Simulation summary

tetragonal K2 N1 Na1 O3 (space group I4cm) was studied in r²SCAN, where its mean Bader basin volume (K) equals 20.1 Å³, its mean Bader basin volume (Na) equals 10.8 Å³, its mean Bader basin volume (N) equals 13.0 Å³ and its mean Bader basin volume (O) equals 19.1 Å³. tetragonal Cr2 Gd1 O8 Y1 (space group I-4m2) was studied in r²SCAN+U, where its mean Bader basin volume (Gd) equals 13.8 Å³, its mean Bader basin volume (Y) equals 12.0 Å³, its mean Bader basin volume (Cr) equals 7.6 Å³ and its mean Bader basin volume (O) equals 14.9 Å³. Within r²SCAN, Ca2NF (space group R-3m) is found to have a mean Bader basin volume (Ca) of 12.8 Å³, a mean Bader basin volume (N) of 19.4 Å³ and a mean Bader basin volume (F) of 16.2 Å³. monoclinic Ca3 P14 (space group P2_1/c) was studied in r²SCAN, where its mean Bader basin volume (Ca) equals 15.2 Å³ and its mean Bader basin volume (P) equals 24.4 Å³. Within r²SCAN, orthorhombic N1 Sb1 Zr3 (space group Cmcm) is found to have a mean Bader basin volume (Zr) of 16.1 Å³, a mean Bader basin volume (Sb) of 29.8 Å³ and a mean Bader basin volume (N) of 13.1 Å³. Within r²SCAN, orthorhombic Ag4 Si2 Sr1 (space group Cmmm) is found to have a mean Bader basin volume (Sr) of 18.1 Å³, a mean Bader basin volume (Ag) of 19.7 Å³ and a mean Bader basin volume (Si) of 19.5 Å³. monoclinic C10H15N3O4 (space group Pc) was studied in r²SCAN+rVV10, where its mean Bader basin volume (C) equals 9.3 Å³, its mean Bader basin volume (H) equals 5.3 Å³, its mean Bader basin volume (O) equals 16.9 Å³ and its mean Bader basin volume (N) equals 11.0 Å³. tetragonal B2 Mn1 Ti2 (space group P4/mbm) was studied in r²SCAN, where its mean Bader basin volume (Ti) equals 8.6 Å³, its mean Bader basin volume (Mn) equals 12.9 Å³ and its mean Bader basin volume (B) equals 10.8 Å³. Within r²SCAN, orthorhombic Ba3 Ir1 Sr6 (space group Cmcm) is found to have a mean Bader basin volume (Ba) of 51.8 Å³, a mean Bader basin volume (Sr) of 52.8 Å³ and a mean Bader basin volume (Ir) of 61.4 Å³. Within r²SCAN, tetragonal Al4 Sc1 V2 (space group I4/mmm) is found to have a mean Bader basin volume (Sc) of 12.0 Å³, a mean Bader basin volume (V) of 14.1 Å³ and a mean Bader basin volume (Al) of 18.3 Å³. tetragonal In4 Pd15 Pt1 (space group P4/mmm) was studied in r²SCAN, where its mean Bader basin volume (Pd) equals 16.0 Å³, its mean Bader basin volume (Pt) equals 17.2 Å³ and its mean Bader basin volume (In) equals 14.5 Å³. orthorhombic N1 O3 P1 Sr2 (space group Pnma) was studied in r²SCAN, where its mean Bader basin volume (Sr) equals 16.5 Å³, its mean Bader basin volume (P) equals 3.0 Å³, its mean Bader basin volume (O) equals 14.7 Å³ and its mean Bader basin volume (N) equals 17.3 Å³. Within r²SCAN+rVV10, triclinic C20H16N6O8S2 (space group P-1) is found to have a mean Bader basin volume (C) of 9.1 Å³, a mean Bader basin volume (H) of 4.3 Å³, a mean Bader basin volume (O) of 16.3 Å³, a mean Bader basin volume (N) of 12.3 Å³ and a mean Bader basin volume (S) of 25.0 Å³. monoclinic ordered Cs1.5K0.5CuP (space group Pm) was studied in r²SCAN+rVV10, where its mean Bader basin volume (Cs) equals 35.6 Å³, its mean Bader basin volume (K) equals 22.8 Å³, its mean Bader basin volume (Cu) equals 20.9 Å³ and its mean Bader basin volume (P) equals 36.1 Å³. Within r²SCAN+rVV10, rhombohedral Sb2 Se2 Te1 (space group R3m) is found to have a mean Bader basin volume (Sb) of 23.5 Å³, a mean Bader basin volume (Te) of 37.7 Å³ and a mean Bader basin volume (Se) of 30.2 Å³. orthorhombic Cs1 Gd1 Hg1 S3 (space group Cmcm) was studied in r²SCAN+rVV10, where its mean Bader basin volume (Cs) equals 36.8 Å³, its mean Bader basin volume (Gd) equals 16.6 Å³, its mean Bader basin volume (Hg) equals 22.6 Å³ and its mean Bader basin volume (S) equals 31.5 Å³. Within r²SCAN, Fe4Co3 (space group R-3m) is found to have a mean Bader basin volume (Fe) of 11.1 Å³ and a mean Bader basin volume (Co) of 11.8 Å³. Within r²SCAN, tetragonal Au2 Pd5 Zn1 (space group I4/mmm) is found to have a mean Bader basin volume (Pd) of 15.3 Å³, a mean Bader basin volume (Au) of 17.6 Å³ and a mean Bader basin volume (Zn) of 11.3 Å³. hexagonal I1 K1 O6 Sb4 (space group P6/mmm) was studied in r²SCAN, where its mean Bader basin volume (K) equals 24.6 Å³, its mean Bader basin volume (Sb) equals 22.3 Å³, its mean Bader basin volume (O) equals 18.8 Å³ and its mean Bader basin volume (I) equals 49.8 Å³. B19 Mg0.5Cd0.5 was studied in r²SCAN, where its mean Bader basin volume (Mg) equals 7.6 Å³ and its mean Bader basin volume (Cd) equals 34.2 Å³. Within r²SCAN, La6Ni6P17 (space group I-43m) is found to have a mean Bader basin volume (La) of 21.2 Å³, a mean Bader basin volume (Ni) of 13.5 Å³ and a mean Bader basin volume (P) of 18.9 Å³. Y2Co(SO4)2(TeO3)2 (space group P-1) was studied in r²SCAN+U, where its mean Bader basin volume (Y) equals 12.4 Å³, its mean Bader basin volume (Co) equals 8.9 Å³, its mean Bader basin volume (Te) equals 20.4 Å³, its mean Bader basin volume (S) equals 3.5 Å³ and its mean Bader basin volume (O) equals 15.7 Å³. tetragonal Mn1 Pt6 Rh1 (space group P4/mmm) was studied in r²SCAN, where its mean Bader basin volume (Mn) equals 9.6 Å³, its mean Bader basin volume (Rh) equals 13.4 Å³ and its mean Bader basin volume (Pt) equals 16.2 Å³. Within r²SCAN, hexagonal La1 Rh2 Zn3 (space group P6/mmm) is found to have a mean Bader basin volume (La) of 21.9 Å³, a mean Bader basin volume (Rh) of 19.2 Å³ and a mean Bader basin volume (Zn) of 14.8 Å³. Within r²SCAN+rVV10, rhombohedral P1 Y2 (space group R-3m) is found to have a mean Bader basin volume (Y) of 25.1 Å³ and a mean Bader basin volume (P) of 32.1 Å³. Within r²SCAN, orthorhombic Ir1 Ni5 Sc6 (space group Cmmm) is found to have a mean Bader basin volume (Sc) of 10.6 Å³, a mean Bader basin volume (Ni) of 19.9 Å³ and a mean Bader basin volume (Ir) of 26.4 Å³. tetragonal Co1 Cu1 Ge2 Sr1 (space group I-4m2) was studied in r²SCAN, where its mean Bader basin volume (Sr) equals 17.8 Å³, its mean Bader basin volume (Co) equals 15.2 Å³, its mean Bader basin volume (Cu) equals 15.1 Å³ and its mean Bader basin volume (Ge) equals 21.5 Å³. orthorhombic F7 K1 Rb5 (space group Cmcm) was studied in r²SCAN, where its mean Bader basin volume (Rb) equals 26.7 Å³, its mean Bader basin volume (K) equals 20.6 Å³ and its mean Bader basin volume (F) equals 18.4 Å³. orthorhombic Al1 Ca2 S5 Sc1 (space group Cmc2_1) was studied in r²SCAN, where its mean Bader basin volume (Ca) equals 13.7 Å³, its mean Bader basin volume (Sc) equals 10.1 Å³, its mean Bader basin volume (Al) equals 5.0 Å³ and its mean Bader basin volume (S) equals 29.5 Å³. tetragonal Ga3 La2 Pt4 Sn1 (space group P-4m2) was studied in r²SCAN, where its mean Bader basin volume (La) equals 21.4 Å³, its mean Bader basin volume (Pt) equals 24.6 Å³, its mean Bader basin volume (Ga) equals 14.2 Å³ and its mean Bader basin volume (Sn) equals 19.0 Å³. Within r²SCAN, cubic Ru2 Sm1 (space group Fd-3m) is found to have a mean Bader basin volume (Sm) of 16.9 Å³ and a mean Bader basin volume (Ru) of 18.7 Å³. tetragonal C1 Ni1 Pt1 Y2 (space group P4/mmm) was studied in r²SCAN, where its mean Bader basin volume (Y) equals 14.5 Å³, its mean Bader basin volume (Ni) equals 15.5 Å³, its mean Bader basin volume (Pt) equals 30.5 Å³ and its mean Bader basin volume (C) equals 13.2 Å³.